CdAs4 in P21/c by MACE-MPA-0 (machine-learned potential) -> B0 48 GPa
Ba2AuP in I4/mmm by PET-OMat-S+D3(BJ) (machine-learned potential) -> B0 40 GPa
SbScO3 in R3m by HSE06 -> B0 86 GPa
Sr2Pt4NiGe3 in P-4m2 by PBEsol -> B0 120 GPa
Ca2Cu3 in P-3m1 by PBEsol -> B0 39 GPa
Co2Ni in I41/amd by MEAM (force field) -> B0 207 GPa
Ga3AlSbAs3 in Amm2 by MACE-MPA-0 (machine-learned potential) -> B0 57 GPa
MgPbS2 in C2/m by PBEsol -> B0 65 GPa